Formula; Space group; Functional; Remark; Formation enthalpy [eV/atom]
Pb3Sn2SSe4; R3m, rhombohedral; PET-OMat-S (machine-learned potential); -; -0.51
PbZnSn2SeS3; Cm, monoclinic; PET-OMat-S (machine-learned potential); doubtful: it relaxed to a cell whose proportions differ from the given one's by over 8%; -0.45
Ba2AuO2F; R-3m, rhombohedral; r²SCAN; -; -2.52
Ca3Ta2O3Se4; P63; GGA-PBEsol; -; -2.01
Pb4Se5S; C2/m, monoclinic; r2SCAN-L; doubtful: it includes the strain energy of another functional's geometry; -0.38
PbZn2S3 (lead zinc sulfide); P3m1, trigonal; GGA-PBEsol; -; -0.59
GaAl5As4Sb2; P3m1; MS0; -; -0.42
Sn2BeCd3Se6 (tin beryllium cadmium selenide); P3m1, trigonal; GGA-PBEsol; -; -0.36